DFT results

Within DFT-r2SCAN, PdAg6Au5 (space group Immm) is found to have an occupation n_4d per Pd atom of 9.5, an occupied Pd 4d band centre relative to E_F of -2.18 eV, an occupation n_4d per Ag atom of 9.9, an occupied Ag 4d band centre relative to E_F of -4.57 eV, an occupation n_5d per Au atom of 9.8 and an occupied Au 5d band centre relative to E_F of -4.30 eV.
Within DFT-r2SCAN, RbK2AuO2 (space group Pnnm) is found to have a bulk modulus under hydrostatic loading of 25.2 GPa.
Au3Pd4 (space group C2/m) was studied in DFT-r2SCAN, where its unscreened Drude ħω_p equals 5.18 eV, its lowest principal unscreened plasma frequency equals 4.51 eV, its plasmonic FOM (−Re ε/Im ε) at 633 nm equals 0.47, its solar-weighted absorptance of an optically thick sample equals 34 %, its daylight transmittance of a 10 nm film equals 26 % and its spectral width of the hyperbolic regime equals 0.00 eV.
Co2FeW (space group Fm-3m) was studied in DFT-r2SCAN, where its volume per atom equals 12.4 Å3/atom.
Re3CoLa5O16 (space group P-1) was studied in r2SCAN+U, where its occupation n_5d per Re atom equals 4.3, its mean energy of the filled rhenium 5d states measured from the valence band edge equals -5.42 eV, its occupation n_2p per O atom equals 4.8 and its mean energy of the filled oxygen 2p states measured from the valence band edge equals -4.53 eV.
C17H18O4 (space group Cc) was studied in r2SCAN+rVV10, where its electron DOS effective mass equals 4.9 mₑ, its conduction band effective density of states N_c at room temperature equals 2.7e+20 per cm³, its ΔE to next CB equals 0.00 eV, its m_h* equals 5.1 mₑ, its effective hole mass for density of states calculations equals 4.5 mₑ and its effective density of states in the valence band at room temperature equals 2.4e+20 per cm³.
Al3ZnHf2 (space group P6_3/mmc) was studied in DFT-r2SCAN, where its shear modulus G equals 99.9 GPa, its elastic modulus equals 237 GPa, its Poisson ratio equals 0.19, its theoretical density equals 8.29 g/cm3, its bulk modulus under hydrostatic loading equals 127 GPa and its elastic anisotropy index Aᵁ equals 0.02.
Within DFT-r2SCAN, Ga3ZnAg2 (space group Pmm2) is found to have an occupation n_4p per Ga atom of 2.3 and an occupied Ga 4p band centre relative to E_F of -3.91 eV.
Within DFT-r2SCAN, Al3Ga4ZnSr2 (space group P-4m2) is found to have a mean Bader effective charge Q_B of Sr of 1.34 e, a mean Bader effective charge Q_B of Zn of -0.15 e, a mean Bader effective charge Q_B of Ga of -1.35 e and a mean Bader effective charge Q_B of Al of 0.96 e.
Tl3LiTe2 (space group Ibam) was studied in r2SCAN+rVV10, where its EFG tensor eigenvalue V_zz for Li equals 0.048 ×10²¹ V/m², its EFG asymmetry parameter η at the Li site equals 0.24, its size of the Li NMR quadrupolar coupling C_Q equals 0.047 MHz, its highest-frequency Li NQR line equals 0.024 MHz, its EFG tensor eigenvalue V_zz for Te equals 5.81 ×10²¹ V/m² and its EFG asymmetry parameter η at the Te site equals 0.63.
CaLaPuN3 (space group P21/m) was studied in DFT-r2SCAN, where its electron DOS effective mass equals 1.0 mₑ, its conduction band effective density of states N_c at room temperature equals 2.6e+19 per cm³, its separation between the lowest conduction band and the next one of the same spin equals 0.00 eV, its opposite-spin CB edge relative to the overall CB minimum equals 0.25 eV, its m_h* equals 1.5 mₑ and its effective hole mass for density of states calculations equals 2.0 mₑ.
HgPd5As (space group P4/mmm) was studied in DFT-r2SCAN, where its resistivity–mean free path product along the worst axis equals 15.7 ×10⁻¹⁶ Ω m².
Within r2SCAN + SOC, PtIrFe2 (space group I4/mmm) is found to have a MCA constant of -13.5 MJ/m³ and a magnetic anisotropy energy (MAE) of -2.3 meV per magnetic atom.
Within DFT-r2SCAN, ScO (space group R-3m) is found to have an EFG tensor eigenvalue V_zz for O of -1.93 ×10²¹ V/m², an EFG asymmetry parameter η at the O site of 0.00, a size of the O NMR quadrupolar coupling C_Q of 1.20 MHz and a highest-frequency O NQR line of 0.359 MHz.
Within r2SCAN+rVV10, CuTeSeCl (space group P2_1/c) is found to have a conduction-band mass along the layers of 1.2 mₑ, an electron DOS effective mass of 1.5 mₑ, a conduction band effective density of states N_c at room temperature of 4.7e+19 per cm³, a ΔE to next CB of 0.00 eV, a m_h* of 2.3 mₑ and an in-plane hole mass of 1.8 mₑ.
Cs3Hg2Cl2F5 (space group I4/mmm) was studied in r2SCAN+rVV10, where its m* of holes parallel to the (001) plane equals 1.8 mₑ.